| Compound | Symmetry | System | Method | Result |
|---|---|---|---|---|
| CaIrO$_3$ | P6$_3$22 | $\mathrm{S_{O}}$, 1 of 18 replaced | r2SCAN+rVV10 | D(E) averaged from about 0.4 eV below to about 0.4 eV above E$_F$ 0.392 states/eV per atom |
| AgNCO | Cmcm | Zn substituting for Ag, 25% Zn | r2SCAN+D3(BJ) | a-axis lattice constant 3.646 Å; length of lattice vector b 10.26 Å; lattice parameter c 6.108 Å; avg. dopant–NN distance (2 neighbors) 2.003 Å; per-atom volume change ΔV/V$_0$ -3.497 % |
| Ba$_3$SrCu$_2$Si$_4$O$_{14}$ | Cm | - | PBEsol | compression modulus 91 GPa |
| SiSn | Pnnm | (100) surface, 12.0 Å film, hydrogen-capped | r2SCAN | calculated E$_g$ 1.38 eV |